First-principles data

compound & space group & theory & volume [Å³ per atom] \\
\hline
Ti3NbGa2N2 & P3m1 & HSE06 & 13.0 \\
CuAlSSe & Cc & SevenNet-0 (machine-learned potential) & 20.4 \\
tetragonal CdNaRbS2 & I-4m2, tetragonal & PBEsol & 25.9 \\
tetragonal CuZnAu2Sc2 & I4/mmm, tetragonal & HISS & 17.2 \\